DFT results

We ran HSE06 on the (0 1 0) surface of InAl₂NAs₂ (Cm) (5.6 Å film) and found that its computed bandgap is 1.27 eV. When the (1 0 1) surface of AuCu₈ (I4/mmm) (9.9 Å film) is calculated with EAM (force field), the specific surface energy is 1.49 J/m². We ran PBEsol on Pd_Ni in NiCo₂Ge₂ (P-6m2) (1 in 6) (remark: not the ground state) and found that its N(E) within ~0.4 eV of E_F is 0.852 states/eV per atom, its spin polarization P close to the Fermi level is -41.15 %, its net spin magnetic moment per cell is 9.77 Bohr magnetons and its highest spin magnetic moment among all atomic sites is 0.852 Bohr magnetons. When Ta₂WSn (Ama2) is calculated with HSE06 (remark: doubtful: it includes the strain energy of another functional's geometry), the E_f is -0.05 eV atom⁻¹. When ordered Zr₀.₆Ti₀.₄O (C2/m) is calculated with PBEsol, the computed bandgap is 0.00 eV. We ran LDA on Sb_Pd in PdNiGe (P4/nmm) (1 in 8) and found that its N(E) within ~0.4 eV of E_F is 0.403 states/eV per atom. We ran r²SCAN+rVV10 on Hf_Sc (site 2 of 2) in Sc₂PbZrO₆ (R3) (1 in 8) (remark: doubtful: the moment doesn't fit the electron count, so bands are partly filled on this k-mesh) and found that its net spin magnetic moment per cell is 0.556 Bohr magnetons and its highest spin magnetic moment among all atomic sites is 0.028 Bohr magnetons. When the (1 0 0) surface of YBiSe (P4/nmm) (4.2 Å film) is calculated with HSE06, the electron affinity is 3.72 eV. We ran rev-vdW-DF2 on Ag₂BiSbO₂S₂ (Imma) and found that its cell volume per atom is 17.4 Å^3/atom. We ran r²SCAN+D3(BJ) on P_O in Sr₃CaIrO₆ (R-3c) (1 in 24) and found that its net spin magnetic moment per cell is 3 Bohr magnetons and its highest spin magnetic moment among all atomic sites is 0.572 Bohr magnetons. When the (11-20) surface of IrCo (P-6m2) (4.0 Å film) is calculated with r2SCAN, the mean nearest-neighbour (NN) spacing is 2.425 angstrom, the film thickness (nucleus to nucleus) is 2.501 angstrom and the min. internuclear distance is 2.334 angstrom. When TiMo₂Ge₆ (C222) is calculated with PBEsol, the N(E) within ~0.4 eV of E_F is 0.406 states/eV per atom.